Computed values

fluorinated bixbyite In2O3(111), with 3.4 F per nm², reaction In(OiPr)* + 2 F* → In vacancy + InF2(OiPr)(g) at a top In atom (originally bonded to 3 O and 3 F), 1.78 nm² cell
functional: ωB97M-V//r2SCAN+rVV10
remark: not checked against measurements
desorption energy of the etch product: 7.10 eV

HZO (HfZrO4) (Pc, monoclinic), Mg incorporated on the Hf sublattice next to F incorporated on the O sublattice (MgHf–FO), polar orthorhombic phase, Hf and Zr in alternate (001) planes, charge 0, spin 1/2, on the O site with 1 Hf and 2 Zr at a mean 2.11 Å, about C1 symmetry, nucleus: O with 1 Mg at 2.10 Å, 1 Hf at 2.26 Å and 1 Zr at 2.27 Å, with the most spin
functional: hybrid DFT (HSE06)
remark: this charge is never the stable one
net p spin on the atom (in its PAW sphere): 0.678 electrons

CH3OH adsorbed on Mo(110) precovered with 1.1 PhMe per nm², surface cell area 1.75 nm²
functional: RPBE//rev-vdW-DF2
remark: the same calculation in rev-vdW-DF2 missed its lab check on clean surfaces; the clean surface's cell may differ in width
change in adsorption energy from the clean surface (positive if weaker): 0.12 eV

splitting of surface-bound NH3 into surface-bound NH2 and H on the rhodium (211) surface already carrying 1.7 cyclopentadienyl ligands per square nanometer, surface cell area 1.78 nm²
functional: RPBE//rev-vdW-DF2
remark: not checked against measurements; the search may have missed a lower arrangement of the layer
reaction energy (each species adsorbed separately): -0.40 eV

wurtzite aluminum nitride, H at an interstitial site next to Zn incorporated on the Al sublattice (H_{i}–Zn_{Al}), charge -1, spin 1/2, about Cs symmetry, nucleus: Zn with 4 N at 2.01 to 2.04 Å, part of the defect, 2.37 Å from the atom with the most spin
functional: PBEsol on HSE06 geometries
remark: this charge is never the stable one; the isotropic part lacks core polarization
isotropic ⁶⁷Zn hyperfine coupling a: 5.01 MHz
axial ⁶⁷Zn hyperfine coupling b (A∥ = a + 2b): 0.38 MHz

reaction HfCpCl3(g) + Si2H6(g) → HfSi(s) + cyclo[CH(SiH3)CHCHCHCH](g) + 3 HCl(g)
functional: r2SCAN+rVV10//rev-vdW-DF2
remark: this method missed its lab check, putting depositions too far uphill
electronic reaction energy: 3.89 eV
reaction free energy with each gas at 1 bar (200 °C): 2.72 eV
reaction free energy with each gas at 1 bar (300 °C): 2.49 eV
reaction free energy with each gas at 1 bar (400 °C): 2.26 eV

a-InGaZnO4, reaction Zn-O + HCl → Zn-Cl + H-O of one molecule with one Zn-O bond, one typical scissile bond of 1.95 Å, first coordination shell of the attacked Zn: 4 O, of the leaving O: 2 Zn, 2 In at 93°, 93° and 127° from the bond
functional: PBE0-D3(BJ) on r2SCAN+rVV10 geometries
remark: a learned potential made the glass; the molecule falls apart with no barrier; the attacked bond doesn't fully break
theoretical gap of the cell at Γ (in the product): 3.32 eV

zincblende gallium(III) arsenide (F-43m, cubic), Ga vacancy next to Sn incorporated on the Ga sublattice (VGa–SnGa), total spin moment of 2 μB in the 0 charge state and 1 μB in the -1 charge state
functional: DD-r2SCAN
mass-weighted displacement ΔQ between the charge states (0/-1): 3.20 amu^½ Å
largest displacement of an atom between the charge states (0/-1): 0.18 Å

amorphous ternary oxide containing indium and zinc in a mole ratio of 1 to 3, O atom (bonded to 2 In and 2 Zn; 2.19 Å from the defect) at an O vacancy (charge +2; the missing O was bonded to 1 In and 2 Zn; nearest metals Zn at 2.2 Å, In at 2.2 Å, Zn at 2.2 Å, Zn at 2.5 Å and Zn at 2.8 Å)
functional: DFT (r2SCAN)
remark: not checked against measurements; a learned potential made the glass; without the cell's charged background, about 0.2 eV higher per unit of positive charge; with the core hole its sign may differ
initial-state O 1s binding-energy shift (relative to its element's mean in the defect-free film): 0.31 eV
initial-state O 1s binding-energy shift (relative to the same atom without the defect): 0.21 eV

a-Hf2Si2O5N2, reaction Si-O + H2 → Si-H + H-O of one molecule with one Si-O bond, at one 1.59 Å bond picked as typical, with the attacked Si bonded to 2 O and 2 N, and the leaving O to 1 Si and 1 Hf at an angle of 171° to the bond
functional: PBE0-D3(BJ) on r2SCAN+rVV10 geometries
remark: a learned potential made the glass
theoretical gap of the cell at Γ (before the molecule comes): 4.85 eV
theoretical gap of the cell at Γ (with the molecule beside it, before it reacts): 4.85 eV

monoclinic hafnia, N incorporated on the O sublattice next to N incorporated on the O sublattice (NO–NO), O sites with 4 Hf ligands, mean bond length 2.20 Å, and 4 Hf ligands, mean bond length 2.20 Å, net spin moment 0 μB when the charge is 0 and 1 μB when it is -1, metastable geometry at charge 0
functional: DFT (r2SCAN)
remark: one charge is never the lowest (negative U); this method missed its lab check
transition level above valence band (0/-1): 1.76 eV
transition level below conduction band (0/-1): 2.83 eV

cubic Sc2O3 (Ia-3), Li on Sc's site, on the 8a site with 6 O neighbours at a mean 2.12 Å, in the growth that favours it most, with chemical potentials relative to the elements of -2.8 eV for Li and -8.01 eV for Sc
functional: r2SCAN with HSE06 band edges + a polaron self-interaction correction
remark: not checked against measurements
formation energy with Fermi level at valence band top (charge -1): 4.85 eV